Simulation summary

Pt<sub>3</sub>Se<sub>4</sub> in R-3m, Cl<sub>Se</sub> center (site 2 of 2), 1 in 16 by r²SCAN (remark: doubtful: it includes the strain energy of another functional's geometry) → substitution energy 0.06 eV
LiC2HO2 in P-1, (010) surface, 9.4 Å film by GGA-PBEsol → calculated smallest direct gap 3.041 eV
SnGe2N4 in Fd-3m, neutral N vacancy, 28-atom cell, from the pure elements by GGA-PBEsol → defect formation energy 1.79 eV
Zn<sub>3</sub>S<sub>2</sub>Se in P-4m2 by HSE → calculated widest gap near the Fermi level 2.871 eV, calculated gap between filled and empty levels 2.871 eV
BaBi5 in Immm, (100) surface, 7.6 Å film by WC → density of states within about 0.2 eV of the Fermi level 0.726 states/eV per atom
LiFrPo in P4/nmm by optB86b-vdW (remark: doubtful: it includes the strain energy of another functional's geometry) → energy of formation -0.93 eV/atom
TiNb2Si6 in C222, (001) surface, 6.6 Å film by r2SCAN+SOC → density of states within about 0.2 eV of the Fermi level 0.873 states/eV per atom
zinc-blende GaN in F-43m by vdW-DF3-opt2 → calculated band gap 1.56 eV; vs measured: band gap 3.3 eV (cubic)